Computed values

formula	space group	case	method	ionization energy [eV]
orthorhombic ZrP$_2$S$_7$ (111)	#70	2 S termination above S, P and 2 S, from the bulk band edges	r²SCAN+rVV10	6.38